DFT results

| Compound | Symmetry | Case | observed | Theory | Remark | Result |
|---|---|---|---|---|---|---|
| orthorhombic IrCuAl2 | Cmme | Cu(Al)^× (14-fold site), 32-atom cell | - | optB86b-vdW | - | near-Fermi-level density of states (DOS, window half-width ≈ 0.4 eV) 0.189 states/eV per atom |
| rhombohedral Fe2O3 | R-3c | - | ordered moment = 5 μB (α, corundum, for Fe, approximate, neutron diffraction) | BEEF-vdW | doubtful: the run may have ended in a false, metastable or unconverged electronic or spin state | near-Fermi-level density of states (DOS, window half-width ≈ 0.4 eV) 0.756 states/eV per atom; spin polarization near the Fermi level -82.75 %; max. atomic spin moment ms 0.948 μB |
| D022 VPd3 | - | Mo(V), 20% Mo | - | DFT-PBEsol | - | near-Fermi-level density of states (DOS, window half-width ≈ 0.4 eV) 0.860 states/eV per atom; spin polarization near the Fermi level 19.81 %; net spin magnetization integrated over the cell 2.247 μB; max. atomic spin moment ms 0.571 μB |
| hexagonal BaPd5 | P6/mmm | - | - | GAM | - | near-Fermi-level density of states (DOS, window half-width ≈ 0.4 eV) 0.883 states/eV per atom |
| tetragonal La2Co3NiSi4 | P-4m2 | - | - | DFT-HSE06 | - | near-Fermi-level density of states (DOS, window half-width ≈ 0.4 eV) 0.396 states/eV per atom; spin polarization near the Fermi level 11.69 %; max. atomic spin moment ms 1.620 μB |
| monoclinic Hf5ZrN5 | C2/m | - | - | AM05 | - | near-Fermi-level density of states (DOS, window half-width ≈ 0.4 eV) 0.356 states/eV per atom |
| tetragonal SrRh2B2N | I4/mmm | - | - | TM | - | near-Fermi-level density of states (DOS, window half-width ≈ 0.4 eV) 0.295 states/eV per atom |
| TiAu2 | I4/mmm | Sn substituting for Ti, 20% Sn | - | DFT-PBEsol | - | near-Fermi-level density of states (DOS, window half-width ≈ 0.4 eV) 0.720 states/eV per atom; net spin magnetization integrated over the cell 0.000 μB; max. atomic spin moment ms 0.000 μB; spin polarization near the Fermi level 2.45 % |
| tetragonal Hf3Te2 | I4/mmm | S(Te), 25% S | - | r2SCAN+D3(BJ) | - | near-Fermi-level density of states (DOS, window half-width ≈ 0.4 eV) 0.421 states/eV per atom |
| hexagonal Ca5Ir3O12 | P-62m | Cd(Ca) (6-fold site), 1 in 10 | - | vdW-DF2 | - | near-Fermi-level density of states (DOS, window half-width ≈ 0.4 eV) 0.599 states/eV per atom |
| LaMn2BSi2 | P4/mmm | neutral Si-on-B antisite, 24-atom cell | - | DFT-r2SCAN | doubtful: the cells may be in different spin or electronic states, so their differences needn't come from the stated change | near-Fermi-level density of states (DOS, window half-width ≈ 0.4 eV) 0.421 states/eV per atom; spin polarization near the Fermi level 11.54 %; net spin magnetization integrated over the cell 6.887 μB; max. atomic spin moment ms 1.285 μB |
| monoclinic IrSnSe4 | C2/m | Cl(Se) (next to 1 Ir and 2 Sn), 1 in 24 | - | r2SCAN-L | - | near-Fermi-level density of states (DOS, window half-width ≈ 0.4 eV) 0.568 states/eV per atom |
| hexagonal HfZrNb2N4 | P-6m2 | C(N) (next to 3 Nb and 3 Zr), 1 in 16 | - | r2SCAN+SOC | - | near-Fermi-level density of states (DOS, window half-width ≈ 0.4 eV) 0.367 states/eV per atom |
| Cu2Al3 | P-3m1 | Fe substituting for Cu, 1 in 12 | - | DFT (LDA) | - | near-Fermi-level density of states (DOS, window half-width ≈ 0.4 eV) 0.272 states/eV per atom |
| monoclinic Ta2CrS6 | C2/m | v(S)^× (next to 1 Cr and 2 Ta), 36-atom cell | - | DFT-PBEsol | - | near-Fermi-level density of states (DOS, window half-width ≈ 0.4 eV) 0.283 states/eV per atom; spin polarization near the Fermi level -32.37 %; net spin magnetization integrated over the cell 8.308 μB; max. atomic spin moment ms 2.965 μB |
| monoclinic W2V2S7Se | Cm | Va(V)^× (site 1 of 2), 24-atom cell | - | BEEF-vdW | doubtful: the cell, or its vacuum, may be too small for this result | near-Fermi-level density of states (DOS, window half-width ≈ 0.4 eV) 0.248 states/eV per atom; spin polarization near the Fermi level -0.65 %; net spin magnetization integrated over the cell 0.883 μB; max. atomic spin moment ms 0.382 μB |
| Sr8MgIn2 | Immm | Sn substituting for In, 1 in 6 | - | HSE12s | - | near-Fermi-level density of states (DOS, window half-width ≈ 0.4 eV) 0.715 states/eV per atom |
| Zr4As3 | I-43d | neutral Zr vacancy, 28-atom cell | - | DFT-r2SCAN | - | near-Fermi-level density of states (DOS, window half-width ≈ 0.4 eV) 0.541 states/eV per atom |
| rhombohedral Ca3Mg8La | R3m | Cu(Mg) (site 1 of 4), 1 in 32 | - | WC | - | near-Fermi-level density of states (DOS, window half-width ≈ 0.4 eV) 0.748 states/eV per atom |
| hexagonal Ta4Al3 | P6/mmm | Hf(Ta) (8-fold site), 1 in 16 | - | r2SCAN+D3(BJ)+SOC | - | near-Fermi-level density of states (DOS, window half-width ≈ 0.4 eV) 0.672 states/eV per atom |
| Cu5Zn6 | Immm | neutral Zn vacancy (11-fold site), 33-atom cell | - | DFT-PBEsol | - | near-Fermi-level density of states (DOS, window half-width ≈ 0.4 eV) 0.268 states/eV per atom |
| orthorhombic Ti5Pd | Cmmm | W(Ti) (site 3 of 3), 5% W | - | DFT-PBEsol | - | near-Fermi-level density of states (DOS, window half-width ≈ 0.4 eV) 1.351 states/eV per atom |
| tetragonal La2Au3CuAl4 | P-4m2 | - | - | HSEsol | - | near-Fermi-level density of states (DOS, window half-width ≈ 0.4 eV) 0.430 states/eV per atom |
| trigonal RhCu2Al3 | P-3m1 | v(Al)^× (8-fold site), 36-atom cell | - | DFT-PBEsol | - | near-Fermi-level density of states (DOS, window half-width ≈ 0.4 eV) 0.264 states/eV per atom |